According to r2SCAN meta-GGA, a (110)-oriented surface of RhIn2 (space group Fm-3m) (11.1 Å film) has a DOS near EF (about ±0.2 eV) of 0.492 states/eV per atom.